We ran HISS on Al substituting for Ga (site 2 of 3) in In2Ga5Sb7 (space group I-4m2) (1 in 10) and found that its calculated largest gap near E$_F$ is 0.851 eV and its calculated gap between the highest occupied and lowest unoccupied levels is 0.851 eV.
When a Se atom occupying an I lattice site (site 3 of 4) in Cs$_2$HgI$_4$ (space group P2$_1$) (1 in 16) is calculated with PBEsol+D3(BJ), the calculated largest gap near E$_F$ is 1.563 eV and the calculated gap between the highest occupied and lowest unoccupied levels is 0.138 eV.
We ran HSEsol on a neutral missing vanadium atom (site 1 of 2) in HfMgO$_6$V$_2$ (space group R3) (40-atom cell) and found that its calculated largest gap near E$_F$ is 2.137 eV, its calculated gap between the highest occupied and lowest unoccupied levels is 2.137 eV, its total magnetization of the cell is 11 Bohr magnetons and its largest local spin magnetic moment μ$_{spin}$ is 1.631 Bohr magnetons.
We ran HSE06 on a Hf atom occupying a Ta lattice site in InO$_4$Ta (space group C2/m) (1 in 6) and found that its calculated largest gap near E$_F$ is 2.903 eV, its calculated gap between the highest occupied and lowest unoccupied levels is 2.194 eV, its total magnetization of the cell is 1 Bohr magnetons and its largest local spin magnetic moment μ$_{spin}$ is 0.834 Bohr magnetons.